DFT results

cubic ZnSe, Gd replacing Zn (Gd(Zn)) / DD-RSH-CAM (remark: this method missed its lab check) / highest thermodynamically stable charge state 1 e / q_min (lowest stable charge state) 0.00 e
ordered In₀.₇₅Al₀.₂₅As (P-43m, cubic), substitutional bismuth impurity at the aluminum site, chemically ordered alloy / r2SCAN+rVV10 with HSE06 band edges (remark: a charge may not be stable) / highest thermodynamically stable charge state 2 e
AlInP2 (No. 115), Mn interstitial defect (Mn(i)) / HSE06 (remark: a lower state may be missing; this method missed its lab check) / highest thermodynamically stable charge state 2 e / q_min (lowest stable charge state) 0.00 e
zircon-type HfSiO4, As interstitial defect (As(i)) / DD-RSH-CAM (remark: a lower state may be missing; a further charge may be stable; this method missed its lab check) / highest thermodynamically stable charge state 5 e